formula & symmetry & case & theory & remark & result \\
\hline
2H-MoSe2 & - & Ba atom occupying a Mo lattice site (Ba_Mo), μi = μi(pure element) for every species & HSE06 & a hybrid suits this metal reservoir poorly; not checked against measurements & defect formation energy at mid-gap 5.07 eV; favoured charge state with the Fermi energy at the middle of the band gap -1 e; defect formation energy at the valence band maximum (q = +1) 5.47 eV; defect formation energy at the valence band maximum (q = -1) 5.78 eV; defect formation energy at the valence band maximum (q = -2) 6.68 eV \\
aqueous-phase silicon–nitrogen bond scission by two HF in silicon nitride modeled as the SiH(OH)2-NHSiH3 cluster & - & 3 additional explicit water molecules, 1 M preassociated etchant, associative pathway & DLPNO-CCSD(T)/CBS//B3LYP-D4 plus ωB97M-V/SMD solvation & this method missed its lab check & ΔG of the reactant complex vs. separated reactants (25 °C) 31.9 kJ mol⁻¹; first transition-state free energy referenced to the reactants at infinite separation (silicon–fluorine bond formation, 25 °C) 53.5 kJ mol⁻¹; Gibbs free energy change for forming the intermediate adduct from the separated reactants at 25 °C -9.4 kJ mol⁻¹; Gibbs energy ΔG of the post-reactive complex relative to the reactants at infinite separation (25 °C) -46.0 kJ mol⁻¹ \\
(CH3)2NNH2 adsorbed on Mo(110) with a precoverage of 2.9 (CH3)3CN nm⁻² & - & A = 1.75 nm² & rev-vdW-DF2 & - & shortest adsorbate-to-substrate N–Mo bond distance 2.37 angstrom; maximum C-N bond length within the adsorbate 1.46 angstrom; d(N–N) in the adsorbate 1.45 angstrom \\
a 5-atom Nb cluster on β-Si3N4(10-10) with 4.5 NH2 and 4.5 NH per nm² & - & lowest heaped or upright form & r²SCAN+rVV10 & - & d_min(Nb-Nb) in the cluster 2.38 angstrom; d_min to surface H 2.07 angstrom; Σq_Bader over the cluster atoms 0.52 e; sum of the Hirshfeld spin moments of the cluster atoms 0.9 μ_B; adhesion energy relative to the free cluster frozen in its supported geometry (positive = bound) 4.04 eV \\
HfZrO4 & Pc & Al on Zr's site next to Ga on Hf's site, polar orthorhombic phase, Hf and Zr in alternate (001) planes, charge -1, spin 1/2, about C1 symmetry, nucleus: O with 1 Zr at 2.02 Å and 2 Hf at 2.02 to 2.11 Å, 2.82 Å from the atom with the most spin & r²SCAN on HSE06 geometries & this charge is never the stable one & CQ(¹⁷O) -1.07 MHz; net unpaired spin inside the atomic Voronoi polyhedron 0.018 electrons \\
amorphous In-Ga-Zn oxide (In:Ga:Zn = 3:1:1) & - & O atom (bonded to 4 In at 2.10 to 2.26 Å), defect-free, quenched sample 6 & LAK on r²SCAN geometries & such values missed their lab check; a learned potential made the glass & C_Q(¹⁷O) 1.82 MHz \\
SnS2 monolayer on a polar single-layer CuBiP2S6 substrate & - & √3×√3 on 1×1 cells, relative rotation 30°, lattice mismatch taken up by the polar layer, on switching its dipole from away from SnS2 to toward it & HSE06 on r²SCAN+rVV10 geometries & not checked against measurements & shift of the SnS2 valence band maximum relative to that of the polar layer -0.352 eV; change in the conduction band discontinuity ΔEc (SnS2 minus polar layer) -0.377 eV; change in the atom-averaged electrostatic potential difference V(SnS2) − V(polar layer) 0.368 V \\
third transition state in the aqueous cleavage of the Si-Si bond of SiF3-Si(SiH3)2GeH3 (a cluster model of SiGe) by HF2⁻ & - & 3 further explicit waters, etchant at 1 mol/L, associative path; at this point: Si-Si breaks & ωB97M-V/SMD//B3LYP-D4 & - & bond order (Wiberg) of the Si–Si linkage to the departing fragment 0.14; IAO-derived charge of the silicon center 2.04 e; q_IAO(leaving Si) -0.46 e \\
nitrogen replacing a dangling-bond silicon atom back-bonded to three silicon atoms close to the Si(001)–SiO2 interface & - & 0.8 Å from interface 2 on the Si side & HSE06 & one site in one model; not checked against measurements & passivation reaction energy (negative if exothermic) exchanging atoms with N2 molecules and Si (Fermi level at mid-gap of Si) -0.62 eV \\
regular Si-O bond near the interface of HfO2/SiO2 on Si(110) & - & 1.0 Å into the amorphous SiO2 from interface 1, the upper (110) face of Si against SiO2, total charge 0, reaction: among the atoms of Si-O + HF, a step that breaks O-H and F-H and forms O-H, Si-F, O-Hf and Si-F & r²SCAN+rVV10 + transition-state theory with a kT/h prefactor & one path at one site in one model; a more direct path may be much lower; not checked against measurements & decadic logarithm of the forward rate constant in 1/s, corrected for zero-point energy, at 125 °C 2.4; decadic logarithm of the forward rate constant in 1/s, corrected for zero-point energy, at 400 °C 6.9; log10 of the backward rate constant in s⁻¹, including ZPE correction, at 125 °C 8.8; log10 of the backward rate constant in s⁻¹, including ZPE correction, at 400 °C 10.7 \\
Ga1 N1 & - & Li–Li defect pair (Li_i–Li_Ga), charge 0, spin 1/2, about Cs symmetry, nucleus: Ga with 4 N at 1.93 to 1.96 Å, 1.94 Å from the atom with the most spin & r²SCAN on HSE06 geometries & the isotropic part lacks core polarization; in a test radical the isotropic part was over 25% off the all-electron value & ⁶⁹Ga isotropic hyperfine coupling -83.8 MHz; dipolar hyperfine coupling T(⁶⁹Ga) (A∥ = A_iso + 2T) -1.94 MHz \\
otherwise bare Si(001)-2×1 & - & band of the bend of CH bonded to three Si (2 modes per cell) at the reacting site before the step Cl* + H* → HCl(g) (at the two atoms of one dimer (Si-Cl and C-H)), simulation cell of 2.4 nm² & rev-vdW-DF2 & not checked against measurements & IIR per cell (E ⊥ surface) 3.9 km/mol \\
indium zinc oxide (amorphous, 2 In per 1 Zn) & - & In atom (bonded to 5 O; 3.92 Å from the defect) at an O vacancy (charge +2; the missing O was bonded to 3 In; nearest metals In at 2.0 Å, In at 2.0 Å, In at 2.2 Å, In at 3.4 Å and In at 3.4 Å) & LAK on r²SCAN geometries & such values missed their lab check, which had only other elements; a learned potential made the glass & ¹¹⁵In nuclear quadrupole coupling constant (C_Q) 207 MHz \\
gaseous Re(NH2) & - & name: amidorhenium & binary-encounter-Bethe (BEB) theory on G0W0 levels//ωB97X-D3(BJ) & not checked against measurements & Maxwellian electron-impact ionization rate coefficient at Te = 2 eV 1.4e-15 m³/s; Maxwellian electron-impact ionization rate coefficient at Te = 3 eV 6.7e-15 m³/s; Maxwellian electron-impact ionization rate coefficient at Te = 5 eV 2.8e-14 m³/s; Maxwellian electron-impact ionization rate coefficient at Te = 10 eV 1e-13 m³/s \\
bond scission in AlCl3* yielding AlCl2* + Cl* on Al-terminated RuAl(100) after adsorption of an additional 14.9 Al atoms nm⁻² & - & A = 1.07 nm² & rev-vdW-DF2 & this method missed its lab check on clean surfaces' barriers; the layer is metastable; the clean surface's value is doubtful & change in transition-state energy from the clean surface, with both energies relative to the gas 0.78 eV \\
diamond-cubic Ge & Fd-3m & W on Ge's site, at the measured lattice, charge 0, spin 1, about Td symmetry, nucleus: Ge with 4 Ge at 2.45 Å, 4.03 Å from the atom with the most spin, mean of 12 alike & HSE06 & the isotropic part lacks core polarization & ⁷³Ge isotropic HF parameter a -7.35 MHz; ⁷³Ge axial hyperfine parameter b (defined by A∥ = a + 2b) -0.38 MHz \\